crystal & space group & system & method & remark & result \\
\hline
Hf5Si3 & P-31m & - & DFT (PBEsol) & - & density of states within about 0.4 eV of the Fermi energy 0.478 states/eV per atom \\
Fe6Pt5Ni & Immm & V_Fe^0 center (next to 4 Fe, 2 Ni and 6 Pt), 36-atom cell & BEEF-vdW & - & density of states within about 0.4 eV of the Fermi energy 0.786 states/eV per atom; spin polarisation in the vicinity of the Fermi level -41.32 %; total spin magnetic moment of the cell 55.45 μB; maximum site-projected spin moment 2.933 μB \\
V4GaGe & P4/mmm & As substituting for Ge, 1 in 4 & DFT (PBEsol) & - & density of states within about 0.4 eV of the Fermi energy 0.753 states/eV per atom \\
Ca3Cu2Mn2As4 & P-3m1 & - & r2SCAN meta-GGA & - & density of states within about 0.4 eV of the Fermi energy 0.154 states/eV per atom; maximum site-projected spin moment 4.158 μB \\
Zr3Ta3Al2C4 & P3m1 & - & HSE06 hybrid DFT & - & density of states within about 0.4 eV of the Fermi energy 0.267 states/eV per atom \\
CrB-type ZrAl & - & - & r2SCAN meta-GGA & - & density of states within about 0.4 eV of the Fermi energy 0.717 states/eV per atom \\
GeBiGaTe4 & C2/m & - & DFT-LDA & - & density of states within about 0.4 eV of the Fermi energy 0.355 states/eV per atom \\
Ru2B3 & P63/mmc & Pb_Ru center, 1 in 16 & SOGGA11 & - & density of states within about 0.4 eV of the Fermi energy 0.284 states/eV per atom \\
CrWN2 & Cm & Al substituting for Cr, 1 in 8 & DFT (PBEsol) & - & density of states within about 0.4 eV of the Fermi energy 0.460 states/eV per atom; spin polarisation in the vicinity of the Fermi level -4.79 %; total spin magnetic moment of the cell 2.863 μB; maximum site-projected spin moment 2.034 μB \\
Ti9In2GaN3 & P-3m1 & - & TASK & - & density of states within about 0.4 eV of the Fermi energy 1.020 states/eV per atom \\
CuO & P42/mmc & Ag_Cu center, 1 in 16 & HSE06 hybrid DFT & - & density of states within about 0.4 eV of the Fermi energy 0.337 states/eV per atom \\
RuPtAl4 & R-3m & neutral Ru-on-Al antisite (4-fold site), 24-atom cell & HSE06 hybrid DFT & - & density of states within about 0.4 eV of the Fermi energy 0.393 states/eV per atom \\
Y3Ag3Al7Ge & P-1 & middle pair & N12 & - & density of states within about 0.4 eV of the Fermi energy 0.405 states/eV per atom \\
ordered NbWS1.5Se2.5 & Pm & V_W^0 center (next to 2 S and 4 Se), 24-atom cell & rev-vdW-DF2 & - & density of states within about 0.4 eV of the Fermi energy 0.355 states/eV per atom \\
Pd2ZnIn & Fm-3m & - & MS-PBEl & - & density of states within about 0.4 eV of the Fermi energy 0.348 states/eV per atom \\
SrAuAg & Pnma & La_Sr center, 1 in 8 & r2SCAN+SOC & - & density of states within about 0.4 eV of the Fermi energy 0.393 states/eV per atom \\
Au4GeSb3 & Pm-3m & Ni_Au center (next to 6 Sb), 1 in 16 & vdW-DF3-opt2 & - & density of states within about 0.4 eV of the Fermi energy 0.429 states/eV per atom \\
HfNb5C4 & P-1 & neutral Nb interstitial, 30-atom cell & HSE06 hybrid DFT & - & density of states within about 0.4 eV of the Fermi energy 0.322 states/eV per atom \\
Sc4P3Se & Pm-3m & - & r2SCAN meta-GGA & - & density of states within about 0.4 eV of the Fermi energy 0.228 states/eV per atom; modulus of rigidity (Hill average) 70.39 GPa; Hill Young's modulus E_H 171.5 GPa; C11 227.2 GPa; C12 38.66 GPa; C44 57.82 GPa \\
TaWS2Se2 & R3m & As_S center (next to 3 W), 5.56% As & HSE06+D3(BJ) & doubtful: the cell isn't fully relaxed & density of states within about 0.4 eV of the Fermi energy 0.260 states/eV per atom \\
Ti2W3N5 & P-6m2 & V_W^0 center (site 1 of 2), 40-atom cell & HSEsol+SOC & - & density of states within about 0.4 eV of the Fermi energy 0.239 states/eV per atom \\
Y2FePt3Ge4 & P-4m2 & - & HSE06 hybrid DFT & - & density of states within about 0.4 eV of the Fermi energy 0.335 states/eV per atom \\
Mg3RuPd2InGe2 & Amm2 & - & HISS & - & density of states within about 0.4 eV of the Fermi energy 0.313 states/eV per atom; ΔE_mix vs. P-62m Mg3RuPd2Ge3 and P-62m Mg3RuPd2In3 -3.482 meV/atom \\
ZrTaSeTe3 & P3m1 & V_Te^0 center (site 1 of 3), 24-atom cell & r2SCAN+D3(BJ) & - & density of states within about 0.4 eV of the Fermi energy 0.336 states/eV per atom \\
Pt3Ag3Te8 & R-3m & I_Te center (next to 1 Ag and 3 Pt), 1 in 16 & DFT-LDA & - & density of states within about 0.4 eV of the Fermi energy 0.567 states/eV per atom \\
V4C3Si & P63/mmc & - & mBEEF & - & density of states within about 0.4 eV of the Fermi energy 0.616 states/eV per atom \\
In4NAs2Bi & Cm & - & r2SCAN meta-GGA & - & density of states within about 0.4 eV of the Fermi energy 0.162 states/eV per atom \\
O3-NaTiS2 & R-3m & - & rev-vdW-DF2 & - & density of states within about 0.4 eV of the Fermi energy 0.618 states/eV per atom \\
YFe4Ni8 & C2/m & neutral O interstitial, 26-atom cell & r2SCAN meta-GGA & - & density of states within about 0.4 eV of the Fermi energy 0.706 states/eV per atom; spin polarisation in the vicinity of the Fermi level -57.30 %; total spin magnetic moment of the cell 33.11 μB; maximum site-projected spin moment 2.936 μB \\
Ti2MnTe6 & - & As_Te center (next to 2 Mn and 1 Ti) in a sheet, 1 in 18 & mBEEF & - & density of states within about 0.4 eV of the Fermi energy 0.343 states/eV per atom; maximum site-projected spin moment 3.534 μB \\
Au3Ag2In & Pmmn & Au_Ag^0 center, 24-atom cell & DFT (PBEsol) & - & density of states within about 0.4 eV of the Fermi energy 0.270 states/eV per atom \\
La2RuIrP2O2 & P-4m2 & N_i^0 center, 32-atom cell & vdW-DF2 & - & density of states within about 0.4 eV of the Fermi energy 0.145 states/eV per atom \\